PET-OMat-S (machine-learned potential) gives In₃NP₂ (P3m1) a modulus of rigidity (Hill average) of 31.75 GPa, a modulus of elasticity (Hill average) of 82.50 GPa, an elastic stiffness c11 of 111.9 GPa, an elastic stiffness c12 of 44.36 GPa, an elastic stiffness c13 of 41.87 GPa and an elastic stiffness c33 of 139.2 GPa.

PET-MAD-S 1.6 (machine-learned potential) gives KBaHgBi (F4̄3m) a modulus of rigidity (Hill average) of 14.04 GPa, a modulus of elasticity (Hill average) of 34.85 GPa, an elastic stiffness c11 of 40.35 GPa, an elastic stiffness c12 of 13.42 GPa, an elastic stiffness c44 of 14.44 GPa and a Poisson's ratio (Hill) of 0.241.